AuCo2Hf2(100) surface in P4/mbm, tetragonal, 3.5 Å film | HSE06 (remark: doubtful: it includes the strain energy of another functional's geometry) | surface formation energy 1.37 J m⁻²
PdTi2Si2(100) surface in P4/mbm, tetragonal, 6.2 Å film | r²SCAN+SOC | D(E) averaged from about 0.2 eV below to about 0.2 eV above EF 0.657 states/eV per atom
La2CN3Cl in Cmmm, orthorhombic, Se_{Cl} center, 1 in 4 | r2SCAN | lattice constant a 9.548 Å | b-axis length 13.51 Å | lattice parameter c 3.970 Å | mean distance between the dopant and its 22 nearest neighbours 3.618 Å | relative change in volume per atom 0.189 %
MoWSi4C6 in P3m1, trigonal, Al_{Si} center (site 1 of 4), 1 in 16 | r²SCAN+SOC | D(E) averaged from about 0.4 eV below to about 0.4 eV above EF 0.272 states/eV per atom
Ru4Nb4C3N in I4mm, tetragonal | PBEsol | average volume per atom 12.0 Å^3/atom
Y2OBr2 in C2/m, monoclinic | r²SCAN+D3(BJ) | average interlayer distance d 9.860 Å
Ga8Te2Se3S3 in P1, triclinic, V_{Ga}^× center (site 5 of 8), 32-atom cell, from the pure elements | r²SCAN+D3(BJ) | defect formation enthalpy ΔHf 2.50 eV
RhIr2Sc4 in R-3m, rhombohedral | OFR2 (remark: doubtful: it includes the strain energy of another functional's geometry) | heat of formation -0.95 eV atom⁻¹
Al$_{2}$Ru in I4/mmm, Bi-on-Al substitution, 1 of 18 replaced | PBEsol+DMFT | largest lasting magnetic moment of any d shell in the paramagnetic regime 0.182 Bohr magnetons | instantaneous d-shell moment (maximum over sites) 1.405 Bohr magnetons
Nb3Se4 in P63/m, hexagonal, Pd_{Nb} center, 1 in 12 | PBEsol | lattice constant a 10.02 Å | lattice parameter c 3.452 Å | mean distance between the dopant and its 8 nearest neighbours 2.740 Å | relative change in volume per atom 1.023 %
SnBe2SiP4 in I-4, tetragonal, Ga_{Be} center (site 1 of 2), 1 in 10 | AM05 | calculated max. energy gap near EF 0.820 eV | calculated HOMO-LUMO energy gap ΔEHL 0.000 eV
NbCs2Br2I4 in I4/mmm, tetragonal | PBEsol | D(E) averaged from about 0.4 eV below to about 0.4 eV above EF 0.749 states/eV per atom